Calculated properties

rev-vdW-DF2 run on adsorbed SiF4 on tetragonal MoSi2(112) (Si termination, 14.5 F/nm² preadsorbed), 1.24 nm² of surface per periodic cell (remark: the surface itself rearranges; the layer rearranges into a lower form than its reference; the layer has a lower arrangement that the search missed; may include a further rebuilding of the surface) finished: net adsorbate charge (Bader partitioning of the electron density) = 0.00 e, ΔΦ (after minus before adsorption) = -0.11 eV, wavenumber of the stiffest harmonic adsorbate mode = 997 1/cm
rev-vdW-DF2 run on CH2NH2 on Al-terminated θ-CuAl2(001) finished: net adsorbate charge (Bader partitioning of the electron density) = -0.82 e, Δφ on adsorption at 1.46 nm² per adsorbate = -0.43 eV, wavenumber of the stiffest harmonic adsorbate mode = 3356 1/cm
rev-vdW-DF2 run on PF2* on Al-terminated RuAl(100) (remark: some starts fell apart, so it may be short-lived) finished: net adsorbate charge (Bader partitioning of the electron density) = -1.03 e, Δφ on adsorption at 1.07 nm² per adsorbate = 0.82 eV, wavenumber of the stiffest harmonic adsorbate mode = 711 1/cm
rev-vdW-DF2 run on N adatom on Ru(0001) precovered with 3.9 CN per nm², 1.02 nm² of surface per periodic cell finished: net adsorbate charge (Bader partitioning of the electron density) = -0.81 e, ΔΦ (after minus before adsorption) = 0.09 eV, wavenumber of the stiffest harmonic adsorbate mode = 578 1/cm
rev-vdW-DF2 run on star-C4 adsorbed on Si-terminated C54-TiSi2(111), star-C4: three bare carbon atoms around a fourth finished: net adsorbate charge (Bader partitioning of the electron density) = -4.29 e, Δφ on adsorption at 1.36 nm² per adsorbate = -0.06 eV, wavenumber of the stiffest harmonic adsorbate mode = 1275 1/cm
r2SCAN+rVV10 run on CF2 adsorbed on bare InP(110), coverage 0.68 per nm², intact (remark: a bond of the surface opens) finished: Bader net charge on the adsorbed molecule or its fragments = -0.97 e, vacuum level shift upon adsorption = 0.26 eV
rev-vdW-DF2 run on CCHCHCC(C)O/Ir(211) adsorption system finished: net adsorbate charge (Bader partitioning of the electron density) = -0.89 e, Δφ on adsorption at 1.09 nm² per adsorbate = -0.12 eV, wavenumber of the stiffest harmonic adsorbate mode = 3113 1/cm
rev-vdW-DF2 run on CH/Si-terminated CoSi2(111) with an O precoverage of 8.1 nm⁻², 1.12 nm² of surface per periodic cell (remark: the surface itself rearranges; the layer rearranges into a lower form than its reference; an adsorbed state may be short-lived; the layer has a lower arrangement that the search missed; the search may have missed a lower arrangement of the layer; may include a further rebuilding of the surface) finished: net adsorbate charge (Bader partitioning of the electron density) = -1.39 e, ΔΦ (after minus before adsorption) = 0.06 eV, wavenumber of the stiffest harmonic adsorbate mode = 2949 1/cm
rev-vdW-DF2 run on HCO* on Si-terminated Mo3Si(110) finished: net adsorbate charge (Bader partitioning of the electron density) = -1.15 e, Δφ on adsorption at 1.35 nm² per adsorbate = 0.07 eV, wavenumber of the stiffest harmonic adsorbate mode = 2913 1/cm
r2SCAN+rVV10 run on Ru(EtCp)2 adsorbed on bare θ-TaN(0001), ending in Ta, molecular adsorption, coverage 1.12 nm⁻² (remark: the program warned about an electronic state; partly dissociated, with a bond stretched by over 18%; the surface is metastable, as it has a lower form; at best metastable, as a reacted form is lower in r2SCAN+rVV10) finished: Bader net charge on the adsorbed molecule or its fragments = -2.46 e, change in surface work function due to the adsorbate = -2.32 eV
r2SCAN+rVV10 run on HexSH adsorbed on bare Mo(110), molecular adsorption, coverage 0.89 nm⁻² (remark: at best metastable, as a reacted form is lower in r2SCAN+rVV10) finished: Bader net charge on the adsorbed molecule or its fragments = -0.29 e, change in surface work function due to the adsorbate = -1.22 eV
r2SCAN+rVV10 run on OH adsorbate on a fluorinated α-Al2O3(0001) slab, 15.3 bridging F atoms/nm², molecular adsorption, coverage 0.73 nm⁻² finished: Bader net charge on the adsorbed molecule or its fragments = 0.00 e, vacuum level shift upon adsorption = 0.31 eV, absolute value of the Hirshfeld magnetic moment on the adsorbate = 0.98 μ_B